First-principles data

OH-terminated amorphous SiO2 (4.1 OH nm⁻²), band of the Si-Cl stretch of Cl bonded to Si (mixed with the skeletal bend at Si bonded to two C, Cl and O; one mode per cell) at the reacting site after the step O-H* + SiMe3Cl → O-SiMe2Cl* + CH4, 1.5 nm² surface cell by PBEsol (remark: such values missed their lab check in r2SCAN+rVV10; one small patch, and a learned potential made the glass; the product may have lower forms; less sure, as it couples to atoms that were held) -> band position (harmonic approximation) 451 cm-1
Si(111), with one H on each top Si atom, band of the bend of SiH bonded to three Si (10 modes per cell) at the reacting site before the step Si-H* + Hf(NEtMe)4 → Si-Hf(NEtMe)3* + HNEtMe, 1.2 nm² cell by r2SCAN+rVV10 -> intensity-weighted centroid of the harmonic frequencies 627 cm-1, harmonic vibrational frequency upon H-to-D isotopic substitution 467 cm-1
β-Si3N4(0001) with 6.0 NH2 and 6.0 NH per nm², band of the antisymmetric N-H stretch of NH2 bonded to Hf and Si (mixed with the N-H stretch of weakly hydrogen-bonded NH bonded to two Si; one mode per cell) at the reacting site after the step N-H* + Hf(NMe2)4 → N-Hf(NMe2)3* + HNMe2, 1.5 nm² cell by PBEsol (remark: such values missed their lab check in r2SCAN+rVV10; the product may have lower forms) -> band position (harmonic approximation) 3433 cm-1